Computed values

* amorphous In-Ga-Zn oxide (In:Ga:Zn = 1:2:1), Ga atom (neighbours O at 1.84, 1.85 and 1.88 Å; H at 1.56 Å; nearest metal Ga at 3.09 Å; 1.56 Å from the defect) at an O vacancy holding one H (charge -1; as H on metal; the missing O was bonded to 1 In, 1 Ga and 1 Zn; nearest metals Ga at 1.7 Å, In at 2.1 Å, Zn at 2.5 Å, Ga at 2.9 Å and Ga at 3.1 Å): HSE06 on r2SCAN geometries (remark: such values missed their lab check; a learned potential made the glass; it may ionize in a larger cell; metals trap two of the electrons, and in HSE06 such forms are almost never as stable as charge +1) ⁷¹Ga NMR quadrupolar coupling parameter C_Q 16.1 MHz, EFG tensor asymmetry 0.61
* amorphous In-Ga-Zn-O (In:Ga:Zn = 3:1:2), In atom (bonded to 5 O; 3.40 Å from the defect) at interstitial H (charge -1; as H on metal; nearest metals In at 1.7 Å, Ga at 2.9 Å, In at 3.0 Å, In at 3.4 Å and In at 3.4 Å): LAK on r2SCAN geometries (remark: such values missed their lab check, which had only other elements; a learned potential made the glass; usually not the lowest form at this charge) ¹¹⁵In nuclear quadrupole coupling constant (C_Q) -205 MHz
* zinc blende GaP, interstitial Mg diffusion, path: the lowest for long-range travel, charge +2: DFT-PBEsol (remark: not checked against measurements) E$_m$ 0.96 eV, migration volume (positive if pressure raises the barrier) 2.9 Å^3, dE_m/dε for in-plane biaxial strain, (001) plane (ε > 0 in tension) -17 meV/%, minimum strain derivative of the migration barrier over orientations, uniaxial stress along [110] (tensile strain positive) -29 meV/%, maximum strain derivative of the migration barrier over orientations, uniaxial stress along [110] (tensile strain positive) 13 meV/%
* amorphous In-Ga-Zn-O (In:Ga:Zn = 2:3:1), O atom (neighbours Ga at 1.94 Å (which has 5 O), Ga at 1.95 Å (5 O), Ga at 2.15 Å (5 O), In at 2.18 Å (5 O); 2.49 Å from the defect) at an O vacancy (charge 0; the missing O was bonded to 1 In and 2 Ga; nearest metals Ga at 1.5 Å, Ga at 1.5 Å, In at 2.3 Å, Ga at 2.7 Å and Ga at 3.5 Å): DFT (r2SCAN) (remark: such values missed their lab check; a learned potential made the glass) C_Q (e²qQ/h) of ¹⁷O 3.89 MHz, EFG tensor asymmetry 0.42
* splitting of the SiHF-Si bond by OH⁻ at a (100)-type edge atom of a water-solvated ten-atom silicon cage with dangling bonds saturated by hydrogen, plus 3 explicit H2O, etchant conc. 1 M, proceeding associatively: ωB97M-V/SMD//B3LYP-D4 (remark: this method missed its lab check; in ωB97M-V/SMD it lies below a neighboring minimum, so is no barrier from that side) Gibbs free energy of the first transition state (Si-O bond formation and 2 H transfers) relative to the separated reactants at 25 °C 35.6 kJ mol⁻¹
* gaseous 2-butyne, C atom (bonded to 3 H and C; one of 2 alike), isolated molecule: r2SCAN+rVV10 C–H bond length 1.09 angstrom, d(C–C) 1.45 angstrom
* step from cyclo[C(CHC)CHCCHCHCH]* and O* (initial state) to cyclo[C(CHC)CCCHCHCH]* and OH* (final state) on the Ru(0001) facet: harmonic transition-state theory on rev-vdW-DF2 (remark: this method missed its lab check on barriers; a much lower path may exist) log10(k$_f$/s⁻¹) at 200 °C, per site at unit coverages -7.8, log10(k$_f$/s⁻¹) at 300 °C, per site at unit coverages -3.9, log10(k$_f$/s⁻¹) at 400 °C, per site at unit coverages -1.2, 300 °C reverse rate constant per site at unit coverages, log10(k/s⁻¹) 3.3
* HCl adsorbed on bare TiN(100), coverage 0.86 per nm², reacted: split into Cl (on Ti) and H (on Ti), 1 Cl-H bond opened: vdW-DF2 shortest bond length between an Cl atom of the adsorbate and an Ti atom of the surface 2.36 angstrom
* gas-phase dissociation AlH(OMe)2 → AlH(OMe) + OCH3: ωB97M-V//ωB97X-D3(BJ) (remark: not checked against measurements) D_0 4.94 eV
* second transition state in the aqueous oxidation of the Si-Si bond of SiF-Si under the dimer of a nine-atom cage cut from Si(100) and capped with H (a cluster model of silicon) by H2O2, 3 further explicit waters, etchant at 1 mol/L, multistep oxidation; at this point: Si-O forms, Si-Si breaks, O-O breaks and 2 H transfers: ωB97M-V/SMD//B3LYP-D4 Wiberg bond index (WBI) for the Si-Si bond to the departing group 0.67, IAO partial charge of the central Si 0.80 e, IAO atomic charge on the departing Si atom 0.15 e
* reaction Ti(CH3)2Cp2(g) + 2 SiH3CH3(g) → TiSi2(s) + 14/5 CpH(g) + 28/5 H2(g): ωB97M-V with measured sublimation enthalpies and rev-vdW-DF2's formation energy of the solid (remark: this method missed its lab check) heat of reaction at 298 K (ΔH) 2.18 eV
* polar orthorhombic ZrO$_2$ (space group Pca2_1) with 3.12% of the cations replaced by Ba and 6.25% by Nb, relaxed lattice parameters and positions (zero stress), one Zr$_{29}$Nb$_2$BaO$_{64}$ SQS, no configurational averaging: r2SCAN+rVV10 unit-cell volume per cation site 34.24 Å^3, mean anion polar displacement (fluorite reference) 0.293 angstrom
* non-crystalline InGaZnO$_4$, O atom (bonded to 3 In and 1 Ga at 1.90 to 2.37 Å), defect-free, melt-quenched sample 3: r2SCAN with semicore states (remark: such values missed their lab check; a learned potential made the glass; the sign means little, as η is near 1) C_Q (e²qQ/h) of ¹⁷O 2.64 MHz
* bare (100)-oriented copper surface, ordered monolayer of the carboxylic acid C3H6O2 (R-COOH → RCOO* + ½ H2, R = ethyl), areal density 5.26 nm⁻², 2-molecule supercell: r2SCAN+rVV10 on rev-vdW-DF2 geometries (remark: not checked against measurements) per-molecule reaction energy ΔE$_r$ (from the uncoated surface and gaseous reactant, ΔE$_r$ < 0 favorable) -1.34 eV, bare-substrate work function 4.67 eV
* the gas-phase dissociation WSCl2⁺ → WSCl + Cl⁺: ωB97M-V//ωB97X-D3(BJ) (remark: not checked against measurements) D(0 K) 9.18 eV
* ordered Hf$_{0.5}$Zr$_{0.5}$O$_2$ (space group Pc), F atom occupying an O lattice site paired with a C atom occupying an O lattice site (F$_\text{O}$–C$_\text{O}$), polar orthorhombic phase, Hf and Zr in alternate (001) planes, charge +1, on the O site with 2 Zr at 2.04 to 2.16 Å and 1 Hf at 2.13 Å and the O site with 2 Hf at 2.04 to 2.13 Å and 1 Zr at 2.17 Å: DFT (r2SCAN) (remark: such values missed their lab check) initial-state O 1s core-level shift ΔE$_B$ with respect to the perfect crystal for the atom at 1.9 Å from the defect centre 1.41 eV, initial-state O 1s core-level binding-energy shift relative to the perfect crystal (single atom 2.6 Å from the defect center, lower value of the 2 inequivalent sites at that distance) 0.20 eV, initial-state O 1s core-level shift (CLS, binding-energy scale) from pristine bulk for one atom in the shell 2.6 Å from the defect center, higher in value of the shell's 2 site classes 0.45 eV, initial-state O 1s core-level shift ΔE$_B$ with respect to the perfect crystal for the atom at 3.1 Å from the defect centre 0.33 eV, initial-state O 1s core-level shift ΔE$_B$ with respect to the perfect crystal for the atom at 3.2 Å from the defect centre 0.28 eV, initial-state O 1s core-level shift ΔE$_B$ with respect to the perfect crystal for the atom at 3.3 Å from the defect centre 0.01 eV